Formula; Symmetry; Theory; Remark; Energy of mixing from AgAlSe2 and NaAlSe2 in the I-42d structure [meV/atom]
AgAl2NaSe4; I-4; DFT-HSE06; doubtful: the cell and its end members may not have kept one structure; 10.30